Computed values

Compound & Space group & Functional & Remark & Enthalpy of mixing ΔH_mix from the R-3 end members CrWF6 and CrWCl6 [meV/atom] \\
\hline
CrWCl2F4 & C2/m, #12 & HSE06 & doubtful: it includes the strain energy of another functional's geometry & -13.03 \\